Formula; Space group; Method; Result
MnAs2S4; C2/m; r2SCAN+rVV10; "mean Bader basin volume (Mn) 11.2 Å³; mean Bader basin volume (As) 17.8 Å³; mean Bader basin volume (S) 25.4 Å³"
Rb6MnSe4; P63mc; r2SCAN+rVV10; "mean Bader basin volume (Rb) 29.8 Å³; mean Bader basin volume (Mn) 15.4 Å³; mean Bader basin volume (Se) 46.0 Å³"
AmRa2SbO6; R-3m; r²SCAN; "mean Bader basin volume (Ra) 26.1 Å³; mean Bader basin volume (Am) 16.7 Å³; mean Bader basin volume (Sb) 9.0 Å³; mean Bader basin volume (O) 14.0 Å³"
La2PtAs; Cmcm; r2SCAN+rVV10; "mean Bader basin volume (La) 22.4 Å³; mean Bader basin volume (Pt) 30.3 Å³; mean Bader basin volume (As) 33.7 Å³"
Ag2SiTeS4; P1; r2SCAN+rVV10; "mean Bader basin volume (Ag) 19.9 Å³; mean Bader basin volume (Si) 5.8 Å³; mean Bader basin volume (Te) 26.2 Å³; mean Bader basin volume (S) 25.5 Å³"
Sn2CaF11; Ibam; r²SCAN; "mean Bader basin volume (Ca) 12.3 Å³; mean Bader basin volume (Sn) 9.3 Å³; mean Bader basin volume (F) 15.5 Å³"
Rb2TcF6; P-3m1; r²SCAN; "mean Bader basin volume (Rb) 24.1 Å³; mean Bader basin volume (Tc) 10.4 Å³; mean Bader basin volume (F) 14.8 Å³"
HfTi2Nb; P4/mmm; r²SCAN; "mean Bader basin volume (Hf) 23.3 Å³; mean Bader basin volume (Ti) 14.5 Å³; mean Bader basin volume (Nb) 23.8 Å³"
Ba5TiN4F2; Amm2; r²SCAN; "mean Bader basin volume (Ba) 26.6 Å³; mean Bader basin volume (Ti) 9.2 Å³; mean Bader basin volume (N) 19.7 Å³; mean Bader basin volume (F) 15.8 Å³"
NpLiBr5; C2/c; r2SCAN+U; "mean Bader basin volume (Li) 4.0 Å³; mean Bader basin volume (Np) 19.8 Å³; mean Bader basin volume (Br) 42.6 Å³"
Pu5Si3; I4/mcm; r²SCAN; "mean Bader basin volume (Pu) 22.8 Å³; mean Bader basin volume (Si) 24.3 Å³"
Ba4Pd; P2/m; r2SCAN+rVV10; "mean Bader basin volume (Ba) 54.1 Å³; mean Bader basin volume (Pd) 46.4 Å³"
tetragonal InTe; -; r2SCAN+rVV10; "mean Bader basin volume (In) 25.0 Å³; mean Bader basin volume (Te) 39.1 Å³"
PtLa6P2S3; C2/m; r2SCAN+rVV10; "mean Bader basin volume (La) 22.4 Å³; mean Bader basin volume (Pt) 33.7 Å³; mean Bader basin volume (P) 31.4 Å³; mean Bader basin volume (S) 29.1 Å³"
Pt4Ti3Sb4; I-42m; r²SCAN; "mean Bader basin volume (Ti) 10.7 Å³; mean Bader basin volume (Pt) 25.8 Å³; mean Bader basin volume (Sb) 24.8 Å³"
ZrScCS; P6_3mc; r²SCAN; "mean Bader basin volume (Sc) 9.9 Å³; mean Bader basin volume (Zr) 12.5 Å³; mean Bader basin volume (C) 16.7 Å³; mean Bader basin volume (S) 22.5 Å³"
fct PtFe; -; r²SCAN; "mean Bader basin volume (Fe) 10.1 Å³; mean Bader basin volume (Pt) 17.7 Å³"
Ni2Y3; Cmmm; r²SCAN; "mean Bader basin volume (Y) 22.5 Å³; mean Bader basin volume (Ni) 23.4 Å³"
ThAg2SrBr8; P-1; r2SCAN+rVV10; "mean Bader basin volume (Ag) 23.4 Å³; mean Bader basin volume (Sr) 19.9 Å³; mean Bader basin volume (Th) 21.2 Å³; mean Bader basin volume (Br) 37.8 Å³"
AgPt2F11; I4/mcm; r²SCAN; "mean Bader basin volume (Ag) 17.2 Å³; mean Bader basin volume (Pt) 11.5 Å³; mean Bader basin volume (F) 13.8 Å³"
C13H13NO; P-1; r2SCAN+rVV10; "mean Bader basin volume (C) 10.6 Å³; mean Bader basin volume (H) 5.9 Å³; mean Bader basin volume (O) 15.8 Å³; mean Bader basin volume (N) 12.1 Å³"
SnCo4Hf; F-43m; r²SCAN; "mean Bader basin volume (Hf) 13.2 Å³; mean Bader basin volume (Co) 12.7 Å³; mean Bader basin volume (Sn) 18.5 Å³"
Al2YbCeO6; Imm2; r2SCAN+U; "mean Bader basin volume (Ce) 15.3 Å³; mean Bader basin volume (Yb) 12.5 Å³; mean Bader basin volume (Al) 3.1 Å³; mean Bader basin volume (O) 11.6 Å³"
AlCu2LaSi; P4/nmm; r²SCAN; "mean Bader basin volume (La) 21.1 Å³; mean Bader basin volume (Cu) 18.4 Å³; mean Bader basin volume (Al) 12.6 Å³; mean Bader basin volume (Si) 18.5 Å³"